Computed values

| formula | symmetry | functional | result |
|---|---|---|---|
| trigonal Sr3CaNb2O9 | P-3c1 | r2SCAN | formation energy -3.23 eV/atom |
| half-Heusler LiMgSb | F-43m | r2SCAN | maximum electron or hole effective mass over all directions 0.41 mₑ |